First-principles data

BaGe2S5 in Fd-3m by r2SCAN+rVV10 => first-neighbor distance r(Ge–S) 2.15 angstrom, first-neighbor distance r(Ba–S) 3.23 angstrom
rubidium cadmium zirconium fluoride RbCdZrF7 in Cmcm, (010) surface, top layer half a layer of Rb, then F, from the bulk band edges by HSE06 => electron affinity (EA) 0.9 eV
MoNF3 in P-1 by r2SCAN+rVV10 => cell volume per atom 15 Å³/atom
YCmCl6 in C2 by r2SCAN+rVV10 => layer exfoliation energy 9.3 meV/Å², layer exfoliation energy (ΔE_exf) 49 meV atom⁻¹, IE (monolayer) 8.15 eV
Pb2ZrTiO6 in I4mm, Pb migration by the vacancy mechanism, charge: 2, path: the easiest by r2SCAN on a learned potential's paths => migration barrier 2.62 eV
Ca8AsP3I4 in R-3m, C on P's site by r2SCAN+rVV10 with HSE06 band edges => spectral width of the emission at room temperature (h⁺ capture, initial q = -1) 0.40 eV
eta-manganese(II) nitride in I4/mmm, (112) surface, top layer MnN, then Mn by r²SCAN => local magnetic moment of the topmost Mn atoms 3.75 μ_B
silicon, Si-vacancy-assisted migration of Si-site Ga, q = 0, unpaired electrons: 1 by r²SCAN => migration energy (Em) for three-dimensional transport 1.36 eV, peak energy of the highest guest-atom jump 0.24 eV